tetragonal Co-Al compound Co8Al (I4/mmm); EAM (force field); elastic constant C44: 80.70 GPa; Poisson's ratio (Hill average): 0.352; longitudinal speed of sound in a polycrystal: 5.292 km/s; transverse speed of sound in a polycrystal: 2.529 km/s; elastic Debye temperature: 373.2 K
Ag3VTe4 (Pmn21), I substituting for Te (site 3 of 3), 1 in 16; r2SCAN+D3(BJ) (remark: doubtful: it includes the strain energy of another functional's geometry); substitution energy: -0.59 eV
monoclinic GeSiC (Cm), (010)-oriented surface, 9.9 Å film; HSE06 hybrid DFT (remark: doubtful); computed smallest direct gap: 0.546 eV
Cu2SiS3 (Cmc21), (110) surface, 16.3 Å film; HSE06 hybrid DFT; mean distance to the nearest neighbour: 2.160 Å; distance between the film's outermost nuclei: 15.26 Å; shortest distance between two atoms: 2.043 Å
rhombohedral Ta-Nb-Co compound TaNb5Co7 (R3m); DFT (PBEsol); density of states within about 0.4 eV of the Fermi level: 1.272 states/eV per atom; shear modulus (Hill average): 110.9 GPa; Young's modulus (Hill average): 288.5 GPa; elastic constant C11: 407.7 GPa; elastic constant C12: 163.1 GPa; elastic constant C13: 149.5 GPa
trigonal Hf-Zr-Ni-Bi compound Hf3Zr3NiBi2 (P31m), neutral Zr vacancy, 27-atom cell, from the pure elements; optB88-vdW (remark: doubtful: it includes the strain energy of another functional's geometry); formation energy: 2.00 eV
trigonal NaCuClI (P3m1), neutral Na interstitial, 36-atom cell, from the pure elements; DFT (PBEsol); formation energy: 0.29 eV
trigonal rubidium lithium iridium hydride Rb2LiIrH6 (P-3m1); PET-OMat-S+D3(BJ) (machine-learned potential); formation energy: -0.46 eV/atom
orthorhombic tin selenide Sn2Se3 (Pnma), (001)-oriented surface, 21.4 Å film; r2SCAN+rVV10; ionization energy: 5.33 eV
hexagonal yttrium platinum aluminum germanide Y3PtAl3Ge2 (P-62m); r2SCAN+rVV10; density of states within about 0.4 eV of the Fermi level: 0.374 states/eV per atom
monoclinic UPb2TeO8 (P21/c), (001)-oriented surface, 11.9 Å film; r2SCAN+rVV10; electron affinity: 4.13 eV
orthorhombic scandium indium aluminum nitride Sc2InAl2N5 (Imm2), neutral Sc vacancy (site 2 of 2), 50-atom cell; HSE06 hybrid DFT; computed widest gap near the Fermi level: 2.766 eV; computed gap between filled and empty levels: 0.000 eV
cubic perovskite BaFeO3, Se dopant on an O site, 16.7% Se; r2SCAN meta-GGA; mean distance from the doped site to its 2 nearest neighbours: 2.506 Å; change in volume per atom: 30.46 %
rhombohedral tantalum titanium carbide Ta3Ti2C5 (R-3m), neutral Ta vacancy (site 2 of 2), 40-atom cell; r2SCAN meta-GGA; density of states within about 0.4 eV of the Fermi level: 0.227 states/eV per atom
orthorhombic LaNi2PN (Cmcm); MACE-MPA-0 (machine-learned potential); bulk modulus: 129 GPa
tetragonal iron copper sulfide FeCu4S4 (I-42m); DFT (PBEsol); net magnetic moment: 0.44 μB/atom
In2Bi2Se5 (P-3m1), Pb substituting for In, 1 in 14; TM (remark: doubtful: it includes the strain energy of another functional's geometry); substitution energy: -0.23 eV
rhombohedral magnesium tin telluride MgSn4Te5 (R-3m), (11-20)-oriented surface, 8.8 Å film; r2SCAN meta-GGA; electron affinity: 3.80 eV
orthorhombic vanadium tungsten nitride VW3N4 (Pmm2), Mo dopant on a W site (site 1 of 3), 1 in 12; r2SCAN meta-GGA; substitution energy: -0.53 eV
monoclinic Y2OS2 (P21/c), (001)-oriented surface, 10.1 Å film; HSE06 hybrid DFT; computed band gap: 3.62 eV
Ga4AsSb3 (Cm), Al substituting for Ga (site 2 of 6), 6.25% Al; HSE06 hybrid DFT; computed widest gap near the Fermi level: 0.734 eV; computed gap between filled and empty levels: 0.734 eV; vs lab value: undoped GaAs0.25Sb0.75 (alloy, F-43m): band gap 0.68 eV (polycrystal, 300 K, optical)
tetragonal Ca-Y compound Ca3Y (P4/nmm), (001)-oriented surface, 21.5 Å film; DFT (PBEsol); density of states within about 0.2 eV of the Fermi level: 1.286 states/eV per atom
Os4Si3Ge (R3); HSE06 hybrid DFT; onset of strong absorption (10 per μm): 1.916 eV; reflectance at 589 nm: 40.80 %; refractive index at 589 nm: 4.437; extinction coefficient at 589 nm: 0.649; refractive index at 193 nm: 3.144; extinction coefficient at 193 nm: 1.560
orthorhombic lead tin sulfide Pb6SnS7 (Immm), neutral Pb vacancy (site 3 of 3), 28-atom cell; OFR2; computed widest gap near the Fermi level: 0.416 eV; computed gap between filled and empty levels: 0.416 eV